Simulation summary

r2SCAN on HSE06 geometries run on diamond cubic Si (Fd-3m), C on Si's site next to interstitial Co, charge 0, spin 1/2, about C2v symmetry, nucleus: Si with 4 Si at 2.36 to 2.44 Å, 4.7 Å from the atom with the most spin, mean of 2 alike (remark: the isotropic part lacks core polarization) finished: A_iso(²⁹Si) = 8.97 MHz, axial spin-dipolar term b of the ²⁹Si A-tensor (A∥ = a_iso + 2b) = -0.04 MHz
r2SCAN on HSE06 geometries run on 3C-SiC (F-43m), boron incorporated on the silicon sublattice (BSi), 3C polytype, charge 0, spin 1/2, about C3v symmetry, nucleus: Si with 4 C at 1.89 Å, 3.47 Å from the atom with the most spin, mean of 3 alike (remark: the isotropic part lacks core polarization) finished: A_iso(²⁹Si) = 3.50 MHz, axial spin-dipolar term b of the ²⁹Si A-tensor (A∥ = a_iso + 2b) = -0.35 MHz
DD-PBE0 on HSE06 geometries run on beta-Si3N4, nitrogen vacancy complexed with aluminum incorporated on the silicon sublattice (VN–AlSi), charge -1, spin 1/2, on the N site with 3 Si at a mean 1.73 Å, about Cs symmetry, nucleus: Si with 3 N at 1.76 to 1.78 Å, with the most spin (remark: the isotropic part lacks core polarization) finished: A_iso(²⁹Si) = -732 MHz, axial spin-dipolar term b of the ²⁹Si A-tensor (A∥ = a_iso + 2b) = -34.5 MHz
DD-PBE0 on HSE06 geometries run on hafnon (HfSiO4), oxygen vacancy complexed with nitrogen incorporated on the oxygen sublattice (VO–NO), charge 0, spin 1/2, about Cs symmetry, nucleus: Si with 4 O at 1.63 to 1.65 Å, 5.5 Å from the atom with the most spin (remark: this charge is never the stable one; the isotropic part lacks core polarization) finished: A_iso(²⁹Si) = -11.6 MHz, axial spin-dipolar term b of the ²⁹Si A-tensor (A∥ = a_iso + 2b) = -0.51 MHz
r2SCAN on HSE06 geometries run on zinc-blende SiGe (F-43m), interstitial Fe, an ordered alloy, charge 0, spin 1, about Td symmetry, nucleus: Si with 4 Ge at 2.39 to 2.40 Å, 4.61 Å from the atom with the most spin, mean of 12 alike (remark: the isotropic part lacks core polarization) finished: A_iso(²⁹Si) = -3.83 MHz, axial spin-dipolar term b of the ²⁹Si A-tensor (A∥ = a_iso + 2b) = -0.49 MHz
PBEsol on HSE06 geometries run on alpha-quartz SiO2, boron incorporated on the silicon sublattice (BSi), charge 0, spin 1/2, about C1 symmetry, nucleus: Si with 4 O at 1.60 to 1.66 Å, 1.66 Å from the atom with the most spin (remark: the isotropic part lacks core polarization) finished: A_iso(²⁹Si) = 38.5 MHz, axial spin-dipolar term b of the ²⁹Si A-tensor (A∥ = a_iso + 2b) = -0.87 MHz
r2SCAN on HSE06 geometries run on sinoite (Si2N2O), interstitial hydrogen complexed with a silicon vacancy (H_i–V_Si), charge -2, spin 1/2, about C1 symmetry, nucleus: Si with 1 O at 1.62 Å and 3 N at 1.69 to 1.75 Å, 1.69 Å from the atom with the most spin (remark: the isotropic part lacks core polarization) finished: A_iso(²⁹Si) = 35.5 MHz, axial spin-dipolar term b of the ²⁹Si A-tensor (A∥ = a_iso + 2b) = -1.64 MHz